First-principles data

formula  symmetry  system  method  remark  substitution energy E_sub [eV]
In2Ga4As3Sb3  P31m  Pb substituting for In, 1 in 6  DFT (r2SCAN)  doubtful  1.10
CaPd2Ga3  P6/mmm  Ta substituting for Ca, 1 in 6  DFT-PBEsol  -  2.18
FeCaSrBaO₆  F4̄3m  K at the Ca position (K(Ca)), 1 out of 4  DFT-PBEsol  -  5.21
ZnAuGe  F4̄3m  Ag at the Au position (Ag(Au)), 1 out of 8  r2SCAN+rVV10  doubtful: it includes the strain energy of another functional's geometry  0.83